compound	symmetry	case	method	remark	result
amorphous InGaZnO₄	-	Zn atom (bonded to 5 O; 3.58 Å from the defect) at interstitial H (charge -1; as a hydroxyl; nearest metals Zn at 2.5 Å, Zn at 2.5 Å, Ga at 2.7 Å, In at 2.9 Å and Ga at 3.0 Å)	DFT (r2SCAN)	not checked against measurements; a learned potential made the glass; it may ionize in a larger cell; metals trap two of the electrons, and in HSE06 such forms are almost never as stable as charge +1; without the cell's charged background, about 0.2 eV higher per unit of positive charge; with the core hole its sign may differ	initial-state Zn 1s core-level binding energy shift relative to the Zn average in the defect-free film -0.10 eV; initial-state Zn 1s core-level binding energy shift relative to the same atom in the defect-free structure 0.17 eV
elementary step CH₃OH* + Cl* → CH₃O* + HCl* on Rh(111)	-	-	optB88-vdW//rev-vdW-DF2	the same calculation in rev-vdW-DF2 missed its lab check; only an estimate, as no saddle converged	activation barrier with respect to the separately adsorbed reactants 1.47 eV
Ru(CH2CHCHCH2)(PhEt) adsorbed on Ru(0001)	-	PhEt: ethylbenzene	RPBE//rev-vdW-DF2	the same calculation in rev-vdW-DF2 missed its lab check	adsorption energy E_ads (negative = bound) -0.40 eV; E_form (ref. Ru(s), CH₄(g), H₂(g)) 14.22 eV
amorphous Ga-Zn mixed oxide with a molar Ga-to-Zn ratio of 1:5	-	Zn atom (with a share of the trapped electrons; neighbours O at 1.95, 1.98 and 2.08 Å; nearest metal Ga at 2.40 Å; 4.55 Å from the defect) at interstitial H (charge -1; as a hydroxyl; nearest metals Zn at 2.2 Å, Ga at 2.3 Å, Zn at 2.5 Å, Zn at 2.6 Å and Zn at 2.7 Å)	DFT (r2SCAN)	such values missed their lab check; a learned potential made the glass; metals trap two of the electrons, and in HSE06 such forms are almost never as stable as charge +1; includes a lasting rearrangement of the glass; the sign means little, as η is near 1	QCC C_Q for Zn-67 17.9 MHz; η_Q 0.91
Si–C cleavage reaction Si(OH)₃–CH₃ + 2 HF in water (cluster model of low-k OSG)	-	3 further explicit waters, etchant at 1 mol/L, its parts already together, associative path	r²SCAN-D4/SMD//B3LYP-D4	this method missed its lab check; the change with temperature is unreliable	lg(k/s⁻¹) per bond from Eyring theory at 80 °C and c(preassociated etchant) = 1 mol/L -10.6
first transition state in the aqueous cleavage of the Si-Si bond of Si(OH)3-SiH3 (a cluster model of silicon) by HF2⁻	-	6 further explicit waters, etchant at 1 mol/L, associative path; at this point: Si-F forms	ωB97M-V/SMD//B3LYP-D4	-	Si–Si(leaving group) Wiberg bond index 0.90; IAO charge on the central Si atom 1.53 e; charge of the departing Si atom in the intrinsic atomic orbital basis 0.32 e; Wiberg index for the partially formed Si-F bond 0.15
gaseous NiOCl	-	name: chlorooxonickel	ωB97M-V without VV10//ωB97X-D3(BJ)	not checked against measurements	mean static electronic polarizability ⟨α⟩ 6.75 Å^3
amorphous InGaZnO_x (In/Ga/Zn molar ratio 4/1/1)	-	In atom (bonded to 5 O; 3.92 Å from the defect) at an O vacancy (charge +2; the missing O was bonded to 2 In and 1 Ga; nearest metals In at 2.1 Å, In at 2.2 Å, Ga at 2.2 Å, In at 3.2 Å and In at 3.9 Å)	HSE06 on r²SCAN geometries	such values missed their lab check, which had only other elements; a learned potential made the glass	C_Q(¹¹⁵In) 259 MHz
vacuum-separated HfO₂ (011) slab containing 8 cation planes and constructed from the non-centrosymmetric orthorhombic structure (space group Pca2_1)	-	polar axis c, with 1 × (O replaced by 2 F) on each face per 37 Å² cell	r²SCAN+rVV10	not checked against measurements; it may have no barrier to the lower form; only metastable	average net cation charge from Bader analysis in cation layer 7, counted from the face with positive bound charge 2.69 e; average net cation charge from Bader analysis in cation layer 8, counted from the face with positive bound charge 2.65 e
clean Mo(110)	-	N atom (in C6H18N3Ti; bonded to 2 C and Ti) of the adsorbed product of the step Ti(NMe2)4 → Ti(NMe2)3* + NMe2*, coverage 0.89 per nm²	r²SCAN ΔSCF on r²SCAN+rVV10 geometries	its lab check passed, but had no case like this; the product may have lower forms; the hole is probably overscreened in this small cell	Fermi-referenced N 1s XPS binding energy calibrated to a single measured peak 398.03 eV
B20 RuSi	-	arsenic at an interstitial site (Asᵢ)	r²SCAN with HSE06 band edges	a lower state may be missing; this method missed its lab check	lowest stable net charge 0.00 e
LaF3(0001)	-	reaction La* + THF(g) → La(THF)* at a top La atom (originally bonded to 9 F), 1.33 nm² cell	RPBE//r²SCAN+rVV10	not checked against measurements	energy change on ligand uptake -0.07 eV
TiO₂:Sc,Li (rutile, 1 Sc_Ti + 1 Li_i in 8 f.u.)	-	lowest arrangement found, stress-free, space group P1	r²SCAN+rVV10	not checked against measurements	Sc effective coordination number 6; maximum displacement d_max of Sc from its ideal site 0.01 Å; maximum displacement d_max of O from its ideal site 0.23 Å; average Li bond length 1.937 Å; length of the shortest bond to any lithium atom 1.821 Å; Li effective coordination number 5
amorphous Al2O3 with 7.2 OH per nm²	-	reaction OH* + MeSH → SMe* + H2O (MeSH = methanethiol), 1.11 nm² cell	rev-vdW-DF2//r²SCAN+rVV10	not checked against measurements; one patch of a glass that a learned potential made; the gaseous product is hardly bound there; the product isn't quite the equation's; the slab has a lower form	reaction energy with the products still adsorbed, referenced to the separated reactants 0.41 eV
amorphous InGaZnO_x (In/Ga/Zn molar ratio 2/1/1)	-	O atom (bonded to 2 In, 1 Ga and 1 Zn; 2.49 Å from the defect) at interstitial H (charge -1; as a hydroxyl; nearest metals Ga at 2.4 Å, Zn at 2.6 Å, Ga at 2.6 Å, Ga at 2.6 Å and In at 2.9 Å)	DFT (r2SCAN)	not checked against measurements; a learned potential made the glass; the structure isn't a minimum in HSE06; metals trap two of the electrons, and in HSE06 such forms are almost never as stable as charge +1; includes a lasting rearrangement of the glass; without the cell's charged background, about 0.2 eV higher per unit of positive charge; with the core hole its sign may differ	initial-state O 1s core-level binding energy shift relative to the O average in the defect-free film 0.48 eV; initial-state O 1s core-level binding energy shift relative to the same atom in the defect-free structure -0.36 eV
H-terminated 4H-SiC(0001) (one H per surface Si atom)	-	etch step (*C)3SiH + HF(g) + H2O(g) → (*C)3SiF + H2(g) + H2O(g) (HF replacing H, with H2O as the proton's relay), 0.98 nm² cell	HSE06-D3(BJ)//r²SCAN+rVV10 with a ωB97M-V cluster correction	r2SCAN+rVV10 missed its lab check on barriers; on the hexagonally stacked one of this polytype's two terraces	intrinsic activation barrier (referenced to the adsorbed reactants) 1.55 eV; ΔE_TS vs. isolated reactants 0.95 eV; backward activation energy E_a,b (adsorbed products as reference) 2.49 eV
C₂H₆ adsorbate on a hydroxylated Y₂O₃(111) surface (bixbyite structure) with a bridging OH coverage of 3.1 per nm²	-	coverage 0.52 per nm², intact	r²SCAN+rVV10	-	minimum H-Y distance between adsorbate H and surface Y 2.72 Å; largest C-H bond length change upon adsorption 0.007 Å; largest change in C-C bond length on adsorption 0.000 Å
zinc-blende AsGa	-	vacancy-nitrogen pair (V_{As}–N_{As}), charge 0, spin 1/2, about C1 symmetry, nucleus: As with 4 Ga at 2.43 to 2.56 Å, 2.56 Å from the atom with the most spin	hybrid DFT (HSE06)	this charge is never the stable one	⁷⁵As NQCC 24.0 MHz; quadrupolar asymmetry parameter η_Q 0.54; spin density integrated over the atom's Voronoi cell 0.070 electrons; atomic s spin population ρ_s (PAW sphere) 0.008 electrons; p contribution to the site's PAW-sphere spin magnetisation 0.030 electrons; d-projected spin magnetization within the atom's PAW sphere 0.001 electrons
gas-phase dissociative electron attachment e⁻ + Ta(NtBu)(OH)2 → Ta(OH)2⁻ + NtBu	-	-	ωB97M-V//ωB97X-D3(BJ)	not checked against measurements	reaction threshold energy from thermochemistry at 0 K 5.19 eV
ZnEt2 adsorbed on hydroxylated β-Ga2O3(010), with 5.8 terminal OH and 5.8 bridging OH per nm²	-	coverage 0.73 per nm², intact	HSE06-D3//r²SCAN+rVV10	not checked against measurements	adsorption energy (negative if bound) -0.92 eV
gas-phase reaction RuO4 + Si(OH)(OSiH3)3 → RuO3(OSi(OSiH3)3)(OH)	-	second reactant: a molecular model of a lone silanol; surface modeled: silica	ωB97X-D3(BJ)	a species has a lower, rearranged form	Hirshfeld charge at the Ru center of the product 1.07 e
3R-stacked bilayer MoS₂ (AbA BcB)	-	under a vertical pressure of 1 GPa, sites lettered from the bottom, anions in capitals	DFT (LDA)	not checked against measurements	VBM relative to the vacuum level above -5.556 eV; E_C − E_vac,top -4.496 eV
freestanding (112)-oriented tetragonal Hf₀.₅Zr₀.₅O₂ (P42/nmc) thin film with a thickness of 8 cation layers	-	indexed on a 3.6 × 3.6 × 5.2 Å cell, Hf and Zr in alternate planes, with 4 H2O taken up on each face per 37 Å² cell	r²SCAN+rVV10	not checked against measurements; it may have no barrier to the lower form; sensitive to the arrangement of H; only metastable	vacuum-level difference ΔE_vac between the two sides (absolute value) 0.00 eV
gaseous tris(ethylcyclopentadienyl)yttrium (Y(EtCp)3)	-	C atom (bonded to H, 2 C and Y; C-C 1.41 to 1.42 Å, C-Y 2.65 Å; one of 6 alike), isolated molecule	HSE06 ΔSCF on r²SCAN+rVV10 geometries	its lab check passed, but lacked some of these elements	vacuum-referenced C 1s core-level binding energy calibrated against one experimental peak 289.42 eV; C 1s BE shift from C with 4 bonded H neighbors in CH₄ vapor -1.43 eV
rupture of the Si–N linkage upon HF₂⁻ attack on Si(NH₂)F₂–N(SiH₃)₂ (a molecular model of silicon nitride) in aqueous media	-	3 further explicit waters, etchant at 1 mol/L, associative path	B3LYP-D4/C-PCM	this method missed its lab check; probably overstates the barrier, as another protonated group would leave first; ωB97M-V's Si-N barriers are far below those from measured etch rates	free energy rise between the two structures that determine the ωB97M-V barrier (25 °C) 50.2 kJ/mol
gas-phase reaction Ru(CO)4(PH3) → Ru(CO)4 + PH3	-	-	a collision-limit estimate on ωB97M(2)//PBE0-D3(BJ)	not checked against measurements	maximum possible log10 k∞ at 200 °C, k∞ in s⁻¹ 3.1; maximum possible log10 k∞ at 300 °C, k∞ in s⁻¹ 5.7; maximum possible log10 k∞ at 400 °C, k∞ in s⁻¹ 7.4
gaseous Zr(CF3)(OMe)3	-	name: trimethoxo(trifluoromethyl)zirconium	ωB97X-D3(BJ)	-	Zr(center)–C(ligand) distance 2.328 Å; Zr(center)–O(ligand) distance 1.912 Å; angle between the Zr–C and Zr–O bonds 105 deg; angle O-Zr-O 114 deg
clean Pt(111)	-	ordered monolayer of the thiol C4H10S (R-SH → RS* + ½ H2, R = butyl), 4.28 molecules per nm², 2 per cell	rev-vdW-DF2	-	number of gauche defects in the tails 0 per cell; average number of molecule–surface bonds 2 per molecule; average S–Pt bond length (molecule–surface) 2.31 Å
reaction Rh(CH2CHCH2)3(g) + Al(CH3)3(g) + 7/3 H2(g) → RhAl(s) + 29/9 CH3CHCH2(g) + 7/3 CH4(g)	-	-	optB88-vdW//rev-vdW-DF2	this method missed its lab check, putting depositions too far uphill	ZPE-uncorrected reaction energy (electronic energies only) -5.31 eV; reaction Gibbs energy at 200 °C with all gaseous species at partial pressures of 1 bar -5.90 eV; reaction Gibbs energy at 300 °C with all gaseous species at partial pressures of 1 bar -6.10 eV; reaction Gibbs energy at 400 °C with all gaseous species at partial pressures of 1 bar -6.28 eV
tetragonal (P42/nmc) HfO2 with uncompensated vacancies on 3.12% of the O sites	-	clamped to the polar phase's (001) plane at 0% biaxial strain, in its own lowest orientation, Hf32O62 cell	DFT (LDA)	the same calculation in r2SCAN+rVV10 missed its lab check; functionals disagree widely	average low-frequency dielectric constant at constant strain 67.4; out-of-plane static dielectric constant (constant strain, c axis in plane) 93.1; lowest principal static dielectric constant at constant strain 18.4; intermediate principal component of the static permittivity tensor (clamped) 80.3; greatest principal value of the static relative permittivity tensor at zero strain change 103.5
NbP	I41md	free-standing 0.66 nm diameter [110] nanowire, 10 atoms per repeat, as Nb5P5, 300 K, current along the wire	PBEsol + non-self-consistent spin-orbit coupling on rescaled r²SCAN geometries	not checked against measurements; partly reconstructed from the ideal cut	ballistic conductance 3.33 G₀; ballistic electrical conductance divided by cross-section area 0.773 ×10¹⁵ S/m²; specific ballistic conductance (G/A) divided by its bulk value 12.0; conductivity relative to bulk at the same constant relaxation time 12.2
cubic NTi	Fm-3m, no. 225	under a constant hydrostatic pressure of 4 GPa, in tension along [111], other stresses relaxed, stress and strain counted from the hydrostatic state	DFT (r2SCAN)	past the first instability in r2SCAN	enthalpy per atom at 17.5% tensile strain relative to zero strain 367.4 meV per atom; enthalpy per atom at 20% tensile strain relative to zero strain 470.7 meV per atom; enthalpy per atom at 22.5% tensile strain relative to zero strain 583.8 meV per atom; enthalpy per atom at 25% tensile strain relative to zero strain 705.9 meV per atom; enthalpy per atom at 27.5% tensile strain relative to zero strain 836.0 meV per atom; enthalpy per atom at 30% tensile strain relative to zero strain 973.3 meV per atom